Calculated properties

r²SCAN with a full core hole predicts that an O atom (neighbours Ga at 1.82 Å (which has 4 O), In at 2.25 Å (6 O), In at 2.31 Å (6 O), In at 2.39 Å (6 O); 2.19 Å from the defect) at an O vacancy (charge +2; the missing O was bonded to 2 In and 1 Ga; nearest metals In at 2.0 Å, In at 2.3 Å, Ga at 2.5 Å, In at 3.1 Å and In at 3.4 Å) in amorphous 2:1:1 indium-gallium-zinc oxide (remark: such values missed their lab check; a learned potential made the glass; includes a lasting rearrangement of the glass) has a shift of the onset of the O K-edge absorption (relative to the same atom without the defect) of 0.00 eV and a shift of the centroid of the O K-edge absorption (relative to the same atom without the defect) of -0.47 eV.
LAK with a full core hole on r²SCAN geometries gives an O atom (of a hydroxyl; neighbours Zn at 2.00 Å (which has 5 O), Zn at 2.05 Å (4 O), In at 2.21 Å (5 O); H at 1.001 Å; 1.0 Å from the defect) at interstitial H (charge +1; as a hydroxyl; nearest metals Zn at 2.4 Å, Zn at 2.4 Å, In at 2.5 Å, Ga at 2.6 Å and Ga at 2.9 Å) in InGaZnO$_{4}$ quenched into the amorphous state at 3 K ps⁻¹ (remark: such values missed their lab check; a learned potential made the glass; includes a lasting rearrangement of the glass) a shift of the onset of the O K-edge absorption (relative to the same atom without the defect) of 1.96 eV and a shift of the centroid of the O K-edge absorption (relative to the same atom without the defect) of 1.15 eV.
r²SCAN with half a core hole predicts that the O atom (of those within 4 Å) whose 1s level changes most at an O vacancy (charge +2) in amorphous 1:3:6 indium-gallium-zinc oxide (remark: such values missed their lab check; a learned potential made the glass; some sites aren't minima in HSE06; most sites include a lasting rearrangement of the glass) has a shift of the onset of the O K-edge absorption (relative to the same atom without the defect, mean over 37 sites) of -0.17 eV, a shift of the onset of the O K-edge absorption (relative to the same atom without the defect, lowest of 37 sites) of -1.35 eV, a shift of the onset of the O K-edge absorption (relative to the same atom without the defect, highest of 37 sites) of 0.54 eV, a scatter (1σ) of the shift of the onset of the O K-edge absorption (over 37 sites) of 0.46 eV, a shift of the onset of the O K-edge absorption (relative to the same atom without the defect, mean over the 4 sites where it's bonded to 2 Ga and 1 Zn) of -0.16 eV and a shift of the onset of the O K-edge absorption (relative to the same atom without the defect, mean over the 3 sites where it's bonded to 2 Ga and 2 Zn) of 0.11 eV.
r²SCAN with a full core hole gives an O atom (neighbours Zn at 1.93 Å (which has 4 O), Zn at 1.94 Å (4 O), Zn at 1.96 Å (4 O), Zn at 2.06 Å (5 O); 3.55 Å from the defect) at an O vacancy (charge 0; the missing O was bonded to 4 Zn; nearest metals Zn at 1.5 Å, Zn at 1.6 Å, Zn at 2.3 Å, Zn at 2.4 Å and Zn at 3.6 Å) in amorphous GaZnO_x (Ga/Zn = 1/5) (remark: such values missed their lab check; a learned potential made the glass) a shift of the onset of the O K-edge absorption (relative to the same atom without the defect) of -0.11 eV and a shift of the centroid of the O K-edge absorption (relative to the same atom without the defect) of 0.20 eV.
r²SCAN with a full core hole gives an O atom (neighbours Ga at 1.86 Å (which has 4 O), Ga at 1.98 Å (5 O), In at 2.18 Å (6 O), In at 2.26 Å (5 O); 3.97 Å from the defect) at an O vacancy (charge 0; the missing O was bonded to 2 In and 1 Ga; nearest metals In at 1.7 Å, In at 1.9 Å, Ga at 2.6 Å, Ga at 3.1 Å and Ga at 3.4 Å) in amorphous 3:2:1 indium-gallium-zinc oxide (remark: such values missed their lab check; a learned potential made the glass) a shift of the onset of the O K-edge absorption (relative to the same atom without the defect) of -0.18 eV and a shift of the centroid of the O K-edge absorption (relative to the same atom without the defect) of -0.04 eV.
LAK with a full core hole on r²SCAN geometries gives an O atom (of a hydroxyl; neighbours Ga at 1.93 Å (which has 4 O), Zn at 2.06 Å (4 O), In at 2.31 Å (6 O); H at 0.982 Å; 0.98 Å from the defect) at interstitial H (charge +1; as a hydroxyl; nearest metals Ga at 2.4 Å, Zn at 2.5 Å, Ga at 2.7 Å, Zn at 2.8 Å and In at 2.9 Å) in amorphous 1:1:2 indium-gallium-zinc oxide (remark: such values missed their lab check; a learned potential made the glass) a shift of the onset of the O K-edge absorption (relative to the same atom without the defect) of 2.27 eV and a shift of the centroid of the O K-edge absorption (relative to the same atom without the defect) of 0.98 eV.
r²SCAN with a full core hole gives an O atom (neighbours In at 2.09 Å (which has 5 O), In at 2.15 Å (6 O), In at 2.18 Å (5 O), In at 2.31 Å (6 O); 2.48 Å from the defect) at an O vacancy (charge +2; the missing O was bonded to 4 In; nearest metals In at 2.1 Å, In at 2.3 Å, In at 2.5 Å, In at 2.6 Å and In at 3.3 Å) in amorphous In-Zn oxide (In:Zn = 2:1) (remark: such values missed their lab check; a learned potential made the glass) a shift of the onset of the O K-edge absorption (relative to the same atom without the defect) of -0.33 eV and a shift of the centroid of the O K-edge absorption (relative to the same atom without the defect) of -0.12 eV.
r²SCAN with a full core hole predicts that the O atom (of those within 4 Å) whose 1s level changes most at an O vacancy (charge +2) in amorphous Ga-Zn oxide (Ga:Zn = 5:1) (remark: such values missed their lab check; a learned potential made the glass; some sites include a lasting rearrangement of the glass) has a shift of the onset of the O K-edge absorption (relative to the same atom without the defect, mean over the 6 sites where it's bonded to 2 Ga and 1 Zn) of -0.08 eV, a shift of the onset of the O K-edge absorption (relative to the same atom without the defect, mean over the 20 sites where it's bonded to 3 Ga) of 0.20 eV, a shift of the onset of the O K-edge absorption (relative to the same atom without the defect, mean over the 5 sites where it's bonded to 3 Ga and 1 Zn) of 0.10 eV, a shift of the centroid of the O K-edge absorption (relative to the same atom without the defect, mean over 35 sites) of -0.11 eV, a shift of the centroid of the O K-edge absorption (relative to the same atom without the defect, lowest of 35 sites) of -0.76 eV and a shift of the centroid of the O K-edge absorption (relative to the same atom without the defect, highest of 35 sites) of 0.67 eV.